Computed values

formula	symmetry	case	functional	cell volume per atom [Å³ per atom]
C1 N1 Ti4	Pmma	(2,2) superlattice	GFN1-xTB (tight binding)	12.5